{"compound": "HfZrO₄", "space_group": "Cmmm", "method": "r2SCAN", "formation energy [eV per atom]": -3.7}
{"compound": "SrIrP (100)", "space_group": "P2₁3", "system": "outermost layer P, subsurface Sr", "method": "r2SCAN", "tensile surface stress averaged over directions [N/m]": 0.6}
{"compound": "LaPd₃S₄ (110)", "space_group": "Pm-3n", "system": "outermost layer a half-occupied layer of PdS₂, subsurface Pd", "method": "r2SCAN", "surface energy [J/m²]": 0.9}
{"compound": "CaAs₂O₆ (10-10)", "space_group": "P-31m", "system": "outermost layer 2 O, subsurface As", "method": "r2SCAN", "filled surface states above valence top [eV]": 0.59, "tensile surface stress averaged over directions [N/m]": 1.6}
{"compound": "Sc₃RuSi₃ (101)", "space_group": "Pnma", "system": "outermost layer Si, subsurface Sc, Sc and Si", "method": "r2SCAN", "outer atoms move out from slab middle (Si) [Å]": 0.02}
{"compound": "RuIrO₄", "space_group": "I4₁md", "method": "r2SCAN", "nearest neighbours (Ir–O) [Å]": 1.95, "nearest neighbours (Ru–O) [Å]": 1.95}
{"compound": "Cd₂Si₂AsP₃", "space_group": "C2", "system": "Nb-for-Si substitution (Nb(Si))", "method": "r2SCAN with HSE06 band edges", "zero phonon line (electron capture at charge +1) [eV]": 1.14, "relaxation energy (electron capture at charge +1) [eV]": 0.10, "emission peak if radiative (electron capture at charge +1) [eV]": 1.05, "emission width at 300 K (electron capture at charge +1) [eV]": 0.17}
{"compound": "Cu₃(AsO₄)₂ (100)", "space_group": "P-1", "system": "outermost layer a half-occupied layer of Cu, subsurface O, O, Cu, O and As", "method": "r2SCAN", "outer atoms move out from slab middle (Cu) [Å]": -0.99}
{"compound": "alpha-quartz SiO₂", "space_group": "P3₂21", "system": "Hf-for-Si substitution (Hf(Si))", "method": "HSE06", "net spin moment (charge 0) [μB]": 0}
{"compound": "MgCdZn₂Se₄", "space_group": "I-42m", "system": "Cd vacancy (V(Cd))", "method": "r2SCAN+rVV10 with HSE06 band edges", "remark": "further charges may be stable", "unpaired electrons (charge +2)": 0.00, "unpaired electrons (charge -1)": 1, "unpaired electrons (charge -2)": 0.00}
{"compound": "Cu2ZnSiS4", "space_group": "Pmn21", "method": "r2SCAN", "computed band gap [eV]": 1.8, "experiment": "band gap = 2.94 eV (orthorhombic, wurtzite-derived)"}
{"compound": "Cu₂BeSiTe₄", "space_group": "I-42m", "system": "Be vacancy (V(Be)), at the allowed chemical potentials that minimize its formation energy", "method": "r2SCAN+rVV10 with HSE06 band edges", "formation energy with Fermi level in mid gap [eV]": 0.17}